{"formula": "Ru3Ni", "sg": "P-6m2", "case": "+3% biaxial strain in the (0001) plane, other dimensions held", "xc": "GGA-PBE", "mean nearest-neighbour distance [Å]": 2.635, "shortest bond length from Ni to its first coordination sphere [Å]": 2.631, "d_max from Ni to its first coordination shell [Å]": 2.778}